Calculations on CaAu2Ge2 (I4/mmm, no. 139) with r²SCAN yield a B0 of 85 GPa.
With r²SCAN, we obtain for Pt5Cu6Au (Cmmm, no. 65) an interband part of Im ε(ω) at a photon energy of 0.5 eV of 58, an interband part of Im ε(ω) at a photon energy of 0.75 eV of 41, an interband part of Im ε(ω) at a photon energy of 1 eV of 33, an interband part of Im ε(ω) at a photon energy of 1.25 eV of 26, an interband part of Im ε(ω) at a photon energy of 1.5 eV of 23 and an interband part of Im ε(ω) at a photon energy of 2 eV of 16.
Calculations on K2TiBr2Cl4 (I4/mmm) with r2SCAN+rVV10 shifted to the HSE06 gap yield a lowest photon energy with direct absorption coefficient α_dir ≥ 1 μm⁻¹ of 3.09 eV, a calculated optical absorption onset relative to Eg of 0.13 eV, a lowest photon energy with direct absorption coefficient α_dir ≥ 10 μm⁻¹ of 3.32 eV, a 589 nm absorption coefficient due to k-conserving transitions of 0.00 per μm and a limiting efficiency of a 0.5-micrometre-thick solar cell based on the direct absorption spectrum of 3.8 %.
Calculations on MgZrSb2 (P-3m1, no. 164) with r2SCAN+rVV10 yield a plasma energy ħω_p of 3.29 eV, a root-mean-square Fermi velocity of 5.67 ×10⁵ m/s, a product of electrical resistivity ρ and carrier mean free path λ of 28.0 ×10⁻¹⁶ Ω m², a minimum plasma energy ħω_p of 2.33 eV, a max. plasma freq. of 3.68 eV and a ρ0λ along the best axis of 22.4 ×10⁻¹⁶ Ω m².
With r²SCAN, we obtain for Ba2SrRhO6 (C2/m, no. 12) a bandgap pressure coefficient αP of 6.3 meV/GPa, a calculated slope of Eg versus the natural logarithm of volume of -0.69 eV, a calculated volume deformation potential of the minimum direct band gap of -1.29 eV, a d ln M/d ln V of 0.12 and a hydrostatic bulk modulus of 109 GPa.
With r²SCAN, we obtain for PrScS3 (Pnma, no. 62) an energy separation ΔE to the next valence band of 0.04 eV.
Calculations on Cs3Tl3VBr8 (R-3m, no. 166) with r2SCAN+U+rVV10 yield a formation energy per atom of -1.38 eV atom⁻¹.
With r²SCAN, we obtain for CaAgF6 (P-1, no. 2) a 45 component of the elastic stiffness tensor in Voigt notation of -2.7 GPa, a 46 component of the elastic stiffness tensor in Voigt notation of -2.2 GPa and a 56 component of the elastic stiffness tensor in Voigt notation of 12.0 GPa.
With r²SCAN, we obtain for Ba2SrWO6 (C2/m) a m*_DOS (electrons) of 1.1 m_e, an effective conduction band density of states (300 K) of 2.7e+19 cm^-3, an E_CB2 − E_CB1 of 0.82 eV, a mh* of 3.4 m_e, a m*_DOS,h of 3.9 m_e and an effective density of states in the valence band at 300 K of 1.9e+20 cm^-3.
Calculations on YbCl2 (ytterbium(II) chloride) (Pbca, no. 61) with r2SCAN shifted to the HSE06 gap yield a refractive index for 589 nm light polarised parallel to the a-axis of 1.88, a refractive index nb at 589 nm of 1.88 and a nc(589 nm) of 1.89.
Calculations on BaMo2O3(PO4)(P2O7) (Cc) with r2SCAN+U yield a shear elastic modulus of 38.9 GPa, an elastic modulus of 95.5 GPa, a Poisson's ratio of 0.23, a mass density of 3.94 g/cm^3, a hydrostatic bulk modulus of 56.6 GPa and an elastic anisotropy (universal index) of 0.72.
Calculations on NiZrTe2 (Cmce, no. 64) with r2SCAN+rVV10 yield a Ni 3d electron count per atom (filled states) of 8.9, a Ni 3d-band center vs. EF (occupied states) of -1.95 eV, a Zr 4d electron count per atom (filled states) of 3.1, a Zr 4d-band center vs. EF (occupied states) of -2.73 eV, a Te 5s electron count per atom (filled states) of 1.8 and a Te 5s-band center vs. EF (occupied states) of -11.59 eV.